First-principles data

SnMgSSe [P-6m2], at 4 GPa by rev-vdW-DF2 -> density of states within about 0.2 eV of the Fermi energy 0.324 states/eV per atom
cubic RbCdF3 [Pm-3m], on the lattice of CsCdF3 by GGA-PBEsol (remark: without LO-TO splitting) -> top zone-centre optical mode 384 cm^-1
V3CrO8 [No. 65] by revPBE (remark: doubtful: it includes the strain energy of another functional's geometry) -> E_form -2.17 eV/atom
rutile vanadium(IV) oxide [No. 136], (100)-plane biaxial strain: +1.6% by GGA-PBEsol -> density of states within about 0.2 eV of the Fermi energy 0.518 states/eV per atom, spin polarisation of the electronic states near the Fermi level 92.72 %, highest spin moment of any atom 1.035 μB, elastic strain energy 4.494 meV/atom, half-trace of the in-plane stress tensor (compression negative) 4.937 GPa
AlTaSe2Te2, 2D sheet, uniaxial ε = +3% along the shortest lattice translation by GGA-PBE -> theoretical bandgap energy 0.00 eV
SnWO5 [No. 31] by PBE0@PBE -> theoretical bandgap energy 3.19 eV
Zr3TiO6Se2 [No. 6], under 12 GPa by r2SCAN meta-GGA (remark: doubtful) -> CBM effective mass 2.33 m_0
TiTaS3Te [No. 156] by PBE+D3(BJ) -> E_form -1.05 eV/atom
nickel beryllide [No. 221] by MACE-MPA-0 (machine-learned potential) -> longitudinal acoustic velocity (polycrystalline average) 6.763 km/s, aggregate shear-wave velocity VS 3.762 km/s, ΘD (elastic) 600.1 K
CuIn4AuSn4 [No. 5] by PBE+D3 (remark: doubtful: it includes the strain energy of another functional's geometry) -> E_form -0.04 eV/atom
NiAgCu2 [No. 11] by GGA-PBEsol -> minimum first-shell distance around Ag 2.623 Å, largest Ag–ligand distance in the first coordination shell 2.707 Å
rock-salt HfC [Fm-3m], -2% biaxial strain in the (001) plane by r2SCAN meta-GGA -> density of states within about 0.2 eV of the Fermi energy 0.121 states/eV per atom
Ti8Si5Ge3 [No. 6], +3% uniaxial deformation along [010] by GGA-PBE -> largest Ti–ligand distance in the first coordination shell 3.085 Å, ⟨ε⊥⟩ -1.523 %
CoBr2 [P-3m1] by GGA-PBE -> highest spin moment of any atom 2.470 μB; vs experiment: ordered moment = 2.8 μB (hexagonal, for Co, neutron diffraction)
barium diiodide [No. 164] by PBE+D4 -> theoretical bandgap energy 3.58 eV
Cu3Au-type PtNi3 by r2SCAN meta-GGA -> net magnetization 0.70 μB/atom; vs experiment: saturation moment per atom = 0.415 μB (Cu3Au type, 0 K, ordered state)
Sc2AgCu [No. 99] by revTPSS (remark: doubtful: it includes the strain energy of another functional's geometry) -> E_form -0.12 eV/atom
CdSnO2 [P4mm] by GGA-PBEsol -> theoretical bandgap energy 0.60 eV
CdHgTe2 [P4/mmm] by PW91 -> density of states within about 0.4 eV of the Fermi energy 0.414 states/eV per atom
NbW3S8 [No. 25] by PBE+D3(BJ) -> a-axis lattice constant 3.191 Å, unit-cell parameter b 11.98 Å, cell length c 5.533 Å, density ρ 7.074 g/cm^3, average nearest-neighbor distance ⟨dNN⟩ 2.413 Å, minimum first-shell distance around S 2.404 Å
Ga5AlAs6 [No. 146] by GFN1-xTB (tight binding) -> bulk modulus B0 55 GPa
LaBiAl2O6 [No. 121] by GGA-PBE -> E_form -2.69 eV/atom
TiWCu2 [No. 99] by rSCAN -> density of states within about 0.2 eV of the Fermi energy 1.082 states/eV per atom, mean carrier speed at the Fermi energy 2.258 10⁵ m/s
B4NP3 [R3m] by PET-MAD-S 1.6 (machine-learned potential) -> elastic modulus C44 154.6 GPa